Relaxed structures from a DFT study of the gas-phase ligand exchange Ti(N(CH3)2)2Cl2 + Al(CH3)3 → Ti(N(CH3)2)2(CH3)Cl + Al(CH3)2Cl

They can include metastable forms and fragments. Learned potentials proposed many of the starting structures.

A free molecule (5 C, 1 Cl, 15 H, 2 N and 1 Ti atoms, singlet), relaxed in ωB97X-D3(BJ):
24
pbc="F F F"
Ti -0.674 -0.386 0.507
C -2.306 0.352 -0.547
H -2.869 1.075 0.067
H -2.975 -0.491 -0.792
H -2.01 0.851 -1.485
C 0.698 -0.806 -1.943
H 0.38 0.249 -1.978
H 0.23 -1.325 -2.799
H 1.795 -0.831 -2.083
N 0.315 -1.412 -0.681
C 0.717 -2.798 -0.535
H 0.385 -3.189 0.437
H 1.817 -2.9 -0.592
H 0.275 -3.427 -1.33
C -0.388 1.991 1.923
H -1.365 1.562 2.202
H -0.572 2.993 1.491
H 0.195 2.112 2.854
N 0.3 1.126 0.978
C 1.608 1.601 0.587
H 2.274 1.702 1.465
H 1.547 2.591 0.097
H 2.077 0.896 -0.113
Cl -1.456 -1.534 2.271

The products' complex (1 Al, 7 C, 2 Cl, 21 H, 2 N and 1 Ti atoms, singlet), relaxed in ωB97X-D3(BJ):
34
pbc="F F F"
Ti 0.798 0.608 0.615
C 2.693 2.095 -0.867
H 2.77 2.073 -1.97
H 3.652 2.451 -0.451
H 1.917 2.83 -0.605
N 2.355 0.782 -0.347
C 3.347 -0.241 -0.592
H 4.322 0.05 -0.161
H 3.047 -1.187 -0.12
H 3.482 -0.415 -1.676
C 0.236 -2.034 -0.392
H -0.428 -2.865 -0.681
H 0.637 -1.589 -1.316
H 1.069 -2.447 0.202
N -0.495 -1.017 0.386
C -1.072 -1.623 1.599
H -1.491 -0.844 2.249
H -0.305 -2.17 2.166
H -1.885 -2.324 1.332
Cl -0.521 1.349 -1.453
Cl 1.685 -0.303 2.484
Al -1.935 -0.222 -0.662
C -3.214 0.662 0.523
H -3.879 -0.057 1.032
H -2.736 1.278 1.302
H -3.864 1.338 -0.06
C -2.514 -1.404 -2.107
H -3.3 -0.916 -2.709
H -2.951 -2.343 -1.722
H -1.7 -1.678 -2.798
C 0.151 2.324 1.549
H -0.272 3.072 0.864
H -0.611 2.026 2.289
H 1.013 2.743 2.094

The reactants' complex (1 Al, 7 C, 2 Cl, 21 H, 2 N and 1 Ti atoms, singlet), relaxed in ωB97X-D3(BJ):
34
pbc="F F F"
Ti 0.436 1.478 0.031
C 2.28 0.146 -1.709
H 2.651 -0.889 -1.627
H 3.024 0.76 -2.246
H 1.361 0.138 -2.307
N 2.031 0.703 -0.39
C 3.204 0.742 0.467
H 4.044 1.229 -0.058
H 3.001 1.318 1.381
H 3.51 -0.281 0.751
C -1.458 0.055 -1.979
H -1.56 0.937 -2.63
H -0.631 -0.564 -2.348
H -2.382 -0.546 -2.038
N -1.211 0.459 -0.593
C -2.307 1.315 -0.098
H -2.097 1.648 0.932
H -3.256 0.758 -0.075
H -2.418 2.205 -0.737
Cl 0.236 2.826 -1.777
Cl 0.548 3.148 1.527
Al -0.86 -0.999 0.654
C -2.545 -1.556 1.493
H -3.285 -1.899 0.748
H -2.372 -2.409 2.173
H -3.027 -0.763 2.09
C 0.307 -2.362 -0.161
H 1.375 -2.143 0.006
H 0.171 -2.498 -1.248
H 0.109 -3.346 0.298
C 0.163 0.106 2.056
H 0.282 -0.901 2.512
H 1.173 0.52 2.171
H -0.497 0.665 2.733

An intermediate (1 Al, 7 C, 2 Cl, 21 H, 2 N and 1 Ti atoms, singlet), relaxed in ωB97X-D3(BJ):
34
pbc="F F F"
Ti -0.313 -0.508 -0.642
C 2.5 -0.324 -1.118
H 2.972 -1.106 -1.741
H 3.273 0.151 -0.49
H 2.094 0.441 -1.794
N 1.448 -0.895 -0.294
C 1.915 -1.823 0.716
H 2.571 -1.304 1.438
H 1.066 -2.241 1.273
H 2.487 -2.652 0.26
C -2.701 -1.925 0.396
H -2.738 -2.504 1.337
H -3.009 -0.895 0.625
H -3.436 -2.358 -0.308
N -1.371 -1.95 -0.176
C -0.949 -3.265 -0.628
H 0.075 -3.232 -1.025
H -1.605 -3.628 -1.44
H -0.98 -3.99 0.206
Cl -0.337 -0.901 -2.899
Cl -0.713 0.249 1.758
Al -0.188 2.188 0.77
C -0.78 1.69 -1.178
H -0.087 1.66 -2.03
H -1.737 1.248 -1.517
H -1.056 2.758 -1.091
C -1.452 3.517 1.454
H -1.315 3.671 2.539
H -2.503 3.216 1.303
H -1.32 4.503 0.974
C 1.745 2.502 0.819
H 2.29 1.607 1.16
H 2.156 2.778 -0.168
H 1.996 3.322 1.513
